vdW-DF2 gives Mo3WO6 [R3, no. 146] (remark: doubtful: it includes the strain energy of another functional's geometry) an energy of mixing from Mo2O3 and W2O3 in the R-3c structure of -8.443 meV/atom.